## ScN (Fm-3m), on the lattice of TbN
GGA-PBE results
shear modulus (VRH average): 50.29 GPa
isotropic Young's modulus in the Voigt–Reuss–Hill (VRH) scheme: 116.2 GPa
second-order elastic constant C11: 68.08 GPa
second-order elastic constant C12: 50.12 GPa
second-order elastic constant C44: 127.8 GPa

## ordered Hf0.5Zr0.5C (R-3m), -1% biaxial strain in the (0001) plane
PET-MAD-S 1.6 (machine-learned potential) results
remark: without LO-TO splitting
highest phonon wavenumber at q = 0 (without LO–TO splitting): 678 cm^-1

## Pd (Fm-3m)
GGA-PBE results
calculated density: 11.51 g/cc
mean nearest-neighbour distance: 2.790 angstrom
lattice parameter a: 3.945 angstrom
mean distance d_avg of the 12 nearest atoms from the Pd site: 2.790 angstrom
experiment: density 11.995 g/cm³ (293 K, X-ray), a = 3.87 Å (fcc)

## ordered TiGe0.5Si0.5 (P4/mmm)
r²SCAN results
remark: doubtful: it includes the strain energy of another functional's geometry
heat of formation: -0.48 eV per atom

## GeSb2STe3, ultrathin sheet, +1.6% uniaxial strain along a shortest lattice vector, other dimensions held
MACE-MPA-0 (machine-learned potential) results
total energy per atom referenced to zero strain: 1.223 meV atom⁻¹
uniaxial stress (tension positive): 1.099 N/m

## Pt8Bi2Te (P4/mmm)
GGA-PBEsol results
D(E) averaged from about 0.4 eV below to about 0.4 eV above E_F: 0.430 states/eV per atom

## LuMn6Ge6 (P6/mmm)
GGA-PBE results
heat of formation: -0.31 eV per atom

## AgCuAl2 (P3m1)
MACE-MPA-0 (machine-learned potential) results
incompressibility: 90 GPa

## HgP4 (P41212)
GGA-PBEsol results
heat of formation: 0.04 eV per atom

## Ge5C3 (Pmm2)
GGA-PBEsol results
calculated electronic band gap: 0.00 eV

## SnBrI (P3m1)
rev-vdW-DF2 results
lattice parameter a: 4.410 angstrom
length of lattice vector c: 6.634 angstrom
calculated density: 4.839 g/cc
mean nearest-neighbour distance: 3.080 angstrom

## In2GaSbN4 (P3m1)
GGA-PBEsol results
D(E) averaged from about 0.2 eV below to about 0.2 eV above E_F: 0.228 states/eV per atom

## Ag2CuSn (P3m1)
PET-MAD-S 1.6 (machine-learned potential) results
second-order elastic constant C44: 17.13 GPa
ν_VRH: 0.403
isotropic aggregate V_P: 3.393 km s⁻¹
transverse sound velocity v_t of the polycrystalline aggregate: 1.366 km s⁻¹
Debye temperature from elastic wave velocities: 175.6 K

## ZrSi5C3Ge3 (P3m1)
r²SCAN results
remark: doubtful: it includes the strain energy of another functional's geometry
heat of formation: 0.18 eV per atom

## BaSrHf2O6 (P4/mmm), -0.8% biaxial strain in the (001) plane
HSE06@PBE results
calculated minimum direct energy gap: 5.656 eV

## PtSiCSn (P3m1), at 3 GPa
PET-OMat-S (machine-learned potential) results
V/N: 16.3 Å³ per atom

## ordered Sc0.5Al0.5N (P3m1), -3.6% uniaxial strain along [11-20]
GGA-PBEsol results
lattice parameter a: 3.313 angstrom
length of lattice vector c: 5.218 angstrom
calculated density: 3.421 g/cc
mean nearest-neighbour distance: 1.931 angstrom
shortest N–neighbor distance in the first coordination shell: 1.881 angstrom
largest N–ligand distance in the first coordination shell: 2.143 angstrom

## InCl3, ultrathin sheet, on the lattice of InBr3
GGA-PBEsol results
min. optical phonon freq. at Γ (imag. as negative): 63.63 cm^-1

## gamma′-NbCo3
GGA-PBE results
second-order elastic constant C44: 162.7 GPa
ν_VRH: 0.268
isotropic aggregate V_P: 6.680 km s⁻¹
transverse sound velocity v_t of the polycrystalline aggregate: 3.762 km s⁻¹
Debye temperature from elastic wave velocities: 543.4 K

## In2GaAlO6 (R3), -3% biaxial strain in the (0001) plane
GGA-PBEsol results
V/N: 10.3 Å³ per atom

## WC-type MoP
optB88-vdW results
D(E) averaged from about 0.2 eV below to about 0.2 eV above E_F: 0.413 states/eV per atom
mean carrier speed at the Fermi energy: 5.881 10⁵ m/s

## AlB2-type CrB2
GGA-PBEsol results
net spin moment: 0.19 Bohr magnetons per atom

## VTiSi2 (Pmmm)
SCAN results
V/N: 13.7 Å³ per atom

## ordered Hf0.25Ti0.75O2 (C2/m), +1.5% uniaxial strain along [001]
optB86b-vdW results
remark: doubtful
m_e*: 0.97 mₑ

## TaP (P-6m2)
r²SCAN results
lattice parameter a: 3.318 angstrom
length of lattice vector c: 3.315 angstrom
calculated density: 11.13 g/cc
mean nearest-neighbour distance: 2.533 angstrom
shortest P–neighbor distance in the first coordination shell: 2.533 angstrom
largest P–ligand distance in the first coordination shell: 2.533 angstrom
experiment: TaP (I41md): density 11.1 g/cm³ (given as specific gravity)

## Nb3C2 (P63/mmc)
DFT-LDA results
remark: doubtful: it includes the strain energy of another functional's geometry
heat of formation: -0.41 eV per atom

## KBiRu2O6 (Imm2), -1.5% uniaxial strain along [001]
vdW-DF-C09 results
net spin moment: 0.31 Bohr magnetons per atom

## ordered Zr0.5Ti0.5Si (P21/m), -4.5% biaxial strain in the (100) plane
GGA-PBEsol results
calculated electronic band gap: 0.00 eV

## alpha-Ge
r²SCAN results
shear modulus (VRH average): 54.80 GPa
isotropic Young's modulus in the Voigt–Reuss–Hill (VRH) scheme: 131.3 GPa
second-order elastic constant C11: 126.9 GPa
second-order elastic constant C12: 45.18 GPa
second-order elastic constant C44: 66.73 GPa
experiment: shear modulus 53.82 GPa (cubic, 298 K), Young's modulus 138 GPa, C11 124 GPa (diamond, 298 K, ultrasound), C12 48 GPa (single crystal, 300 K), C44 67.3 GPa (single crystal, 298 K)

## Gd3Si2O8Cl (C2/c)
PBE+U results
V/N: 13.7 Å³ per atom

## YScInN3 (I4mm), +2% biaxial strain in the (100) plane
WC results
harmonic average of the effective mass of holes over crystal directions: 0.347 mₑ

## Ti2Cd (I4/mmm)
MACE-MPA-0 (machine-learned potential) results
remark: without LO-TO splitting
highest phonon wavenumber at q = 0 (without LO–TO splitting): 265 cm^-1